First-principles data

compound, space group, case, theory, remark, result
ZrTiCoSi2, I-4m2, "(100) surface, 3.8 Å film", revPBE, -, work function 3.2 eV
BaPS3, P21/c, "Ge substituting for P, 25% Ge", LDA, doubtful, net spin moment of the cell 0.001 μB; largest spin moment on one atom 0.000 μB
ScInN2, R-3m, "(10-10) surface, 3.8 Å film", LDA, -, ionization potential 4.5 eV
(001) CoIr2 surface, No. 15, 8.6 Å film, GGA-PBEsol, -, surface energy 2.6 J/m²